Simulation summary

## Ca1 Cl6 Mg1 Rb2 [I4/m, #87]
r2SCAN+rVV10 results
hole self-trapping energy: 0.85 eV
depth of the hole polaron level: 2.57 eV

## Mg(IO3)2 [P21]
r2SCAN+rVV10 results
hole self-trapping energy: 0.48 eV
depth of the hole polaron level: 1.22 eV